DFT results

At the DFT (r2SCAN) level, Si3Ge in the P-4m2 structure with 1.56% substitution of Ge by B (1.9×10²⁰ cm⁻³) (atomically ordered alloy, neutral dopants on a regular lattice, r2SCAN cell of the dopant-free crystal, SOC off) (remark: not checked against measurements) shows an energy of the conduction valley at 0.33 of the way from Γ to Z relative to the band edge (undoped host) of 0.189 eV and a change on doping in the energy of the conduction valley at 0.33 of the way from Γ to Z relative to the band edge of -0.006 eV.
At the HSE06 on r2SCAN geometries level, Si3Ge (P-4m2) containing 1.5×10²¹ cm⁻³ of substitutional P_Si (4.17% of the Si sublattice) (ordered alloy, periodic array of neutral dopants, site beside 4 Si, at the undoped r2SCAN lattice, site symmetry -42m, no spin-orbit coupling) (remark: not checked against measurements; another form is close in energy, and other methods may prefer it) shows an energy of the conduction valley at 0.33 of the way from Γ to Z relative to the band edge (undoped host) of 0.180 eV and a change on doping in the energy of the conduction valley at 0.33 of the way from Γ to Z relative to the band edge of -0.051 eV.
According to LAK on r2SCAN geometries, Si3Ge (P-4m2) with In on 1.04% of the Si sites (3.8×10²⁰ cm⁻³) (ordered alloy, periodic array of neutral dopants, site beside 2 Si and 2 Ge, at the undoped r2SCAN lattice, site symmetry mm2, no spin-orbit coupling) (remark: not checked against measurements; another form is close in energy, and other methods may prefer it) has an energy of the conduction valley at 0.33 of the way from Γ to Z relative to the band edge (undoped host) of 0.156 eV and a change on doping in the energy of the conduction valley at 0.33 of the way from Γ to Z relative to the band edge of 0.005 eV.
At the DFT (r2SCAN) level, Si3Ge (P-4m2) with As on 4.17% of the Si sites (1.5×10²¹ cm⁻³) (ordered alloy, periodic array of neutral dopants, site beside 2 Si and 2 Ge, at the undoped r2SCAN lattice, site symmetry mm2, no spin-orbit coupling) (remark: not checked against measurements; another form is close in energy, and other methods may prefer it) shows an energy of the conduction valley at 0.33 of the way from Γ to Z relative to the band edge (undoped host) of 0.189 eV and a change on doping in the energy of the conduction valley at 0.33 of the way from Γ to Z relative to the band edge of -0.046 eV.
At the HSE06 on r2SCAN geometries level, Si3Ge (P-4m2) with Bi on 4.17% of the Si sites (1.5×10²¹ cm⁻³) (ordered alloy, periodic array of neutral dopants, site beside 2 Si and 2 Ge, at the undoped r2SCAN lattice, site symmetry mm2, no spin-orbit coupling) (remark: not checked against measurements; another form is close in energy, and other methods may prefer it) shows an energy of the conduction valley at 0.33 of the way from Γ to Z relative to the band edge (undoped host) of 0.180 eV and a change on doping in the energy of the conduction valley at 0.33 of the way from Γ to Z relative to the band edge of -0.087 eV.
According to TASK on r2SCAN geometries, Si3Ge in the P-4m2 structure with 0.694% substitution of Si by Bi (2.5×10²⁰ cm⁻³) (ordered alloy, periodic array of neutral dopants, site beside 2 Si and 2 Ge, at the undoped r2SCAN lattice, site symmetry mm2, no spin-orbit coupling) (remark: not checked against measurements; another form is close in energy, and other methods may prefer it) has an energy of the conduction valley at 0.33 of the way from Γ to Z relative to the band edge (undoped host) of 0.254 eV and a change on doping in the energy of the conduction valley at 0.33 of the way from Γ to Z relative to the band edge of -0.019 eV.
According to DFT (r2SCAN), Si3Ge (P-4m2) with In on 0.694% of the Si sites (2.5×10²⁰ cm⁻³) (ordered alloy, periodic array of neutral dopants, site beside 2 Si and 2 Ge, at the undoped r2SCAN lattice, site symmetry mm2, no spin-orbit coupling) (remark: not checked against measurements; another form is close in energy, and other methods may prefer it) has an energy of the conduction valley at 0.33 of the way from Γ to Z relative to the band edge (undoped host) of 0.189 eV and a change on doping in the energy of the conduction valley at 0.33 of the way from Γ to Z relative to the band edge of -0.004 eV.
At the TASK on r2SCAN geometries level, Si3Ge (P-4m2) with Te on 6.25% of the Ge sites (7.5×10²⁰ cm⁻³) (ordered alloy, periodic array of neutral dopants, at the undoped r2SCAN lattice, no spin-orbit coupling) (remark: not checked against measurements) shows an energy of the conduction valley at 0.33 of the way from Γ to Z relative to the band edge (undoped host) of 0.254 eV and a change on doping in the energy of the conduction valley at 0.33 of the way from Γ to Z relative to the band edge of 0.134 eV.
At the LAK on r2SCAN geometries level, antimony-doped Si3Ge (P-4m2) with [Sb_Ge] = 1.5×10²¹ cm⁻³ (12.5% of that sublattice) (atomically ordered alloy, neutral dopants on a regular lattice, r2SCAN cell of the dopant-free crystal, SOC off) (remark: not checked against measurements) shows an energy of the conduction valley at 0.33 of the way from Γ to Z relative to the band edge (undoped host) of 0.156 eV and a change on doping in the energy of the conduction valley at 0.33 of the way from Γ to Z relative to the band edge of 0.104 eV.
At the DFT (r2SCAN) level, Si3Ge in the P-4m2 structure with 3.12% substitution of Ge by As (3.8×10²⁰ cm⁻³) (atomically ordered alloy, neutral dopants on a regular lattice, r2SCAN cell of the dopant-free crystal, SOC off) (remark: not checked against measurements) shows an energy of the conduction valley at 0.33 of the way from Γ to Z relative to the band edge (undoped host) of 0.189 eV and a change on doping in the energy of the conduction valley at 0.33 of the way from Γ to Z relative to the band edge of 0.048 eV.
According to HSE06 on r2SCAN geometries, Si3Ge (P-4m2) with Bi on 2.08% of the Si sites (7.5×10²⁰ cm⁻³) (ordered alloy, periodic array of neutral dopants, site beside 2 Si and 2 Ge, at the undoped r2SCAN lattice, site symmetry mm2, no spin-orbit coupling) (remark: not checked against measurements; another form is close in energy, and other methods may prefer it) has an energy of the conduction valley at 0.33 of the way from Γ to Z relative to the band edge (undoped host) of 0.179 eV and a change on doping in the energy of the conduction valley at 0.33 of the way from Γ to Z relative to the band edge of -0.062 eV.
At the LAK on r2SCAN geometries level, Si3Ge in the P-4m2 structure with 3.12% substitution of Ge by C (3.8×10²⁰ cm⁻³) (atomically ordered alloy, neutral dopants on a regular lattice, r2SCAN cell of the dopant-free crystal, SOC off) (remark: not checked against measurements) shows an energy of the conduction valley at 0.33 of the way from Γ to Z relative to the band edge (undoped host) of 0.156 eV and a change on doping in the energy of the conduction valley at 0.33 of the way from Γ to Z relative to the band edge of 0.012 eV.
According to TASK on r2SCAN geometries, Si3Ge in the P-4m2 structure with 1.56% substitution of Ge by As (1.9×10²⁰ cm⁻³) (atomically ordered alloy, neutral dopants on a regular lattice, r2SCAN cell of the dopant-free crystal, SOC off) (remark: not checked against measurements) has an energy of the conduction valley at 0.33 of the way from Γ to Z relative to the band edge (undoped host) of 0.254 eV and a change on doping in the energy of the conduction valley at 0.33 of the way from Γ to Z relative to the band edge of 0.022 eV.
According to HSE06 on r2SCAN geometries, Si3Ge in the P-4m2 structure with 2.08% substitution of Si by Al (7.5×10²⁰ cm⁻³) (ordered alloy, periodic array of neutral dopants, site beside 2 Si and 2 Ge, at the undoped r2SCAN lattice, site symmetry mm2, no spin-orbit coupling) (remark: not checked against measurements; another form is close in energy, and other methods may prefer it) has an energy of the conduction valley at 0.33 of the way from Γ to Z relative to the band edge (undoped host) of 0.179 eV and a change on doping in the energy of the conduction valley at 0.33 of the way from Γ to Z relative to the band edge of 0.001 eV.
At the HSE06 on r2SCAN geometries level, Si3Ge in the P-4m2 structure with 3.12% substitution of Ge by Sn (3.8×10²⁰ cm⁻³) (atomically ordered alloy, neutral dopants on a regular lattice, r2SCAN cell of the dopant-free crystal, SOC off) (remark: not checked against measurements) shows an energy of the conduction valley at 0.33 of the way from Γ to Z relative to the band edge (undoped host) of 0.180 eV and a change on doping in the energy of the conduction valley at 0.33 of the way from Γ to Z relative to the band edge of 0.005 eV.
According to LAK on r2SCAN geometries, gallium-doped Si3Ge (P-4m2) with [Ga_Ge] = 1.5×10²¹ cm⁻³ (12.5% of that sublattice) (atomically ordered alloy, neutral dopants on a regular lattice, r2SCAN cell of the dopant-free crystal, SOC off) (remark: not checked against measurements) has an energy of the conduction valley at 0.33 of the way from Γ to Z relative to the band edge (undoped host) of 0.156 eV and a change on doping in the energy of the conduction valley at 0.33 of the way from Γ to Z relative to the band edge of -0.025 eV.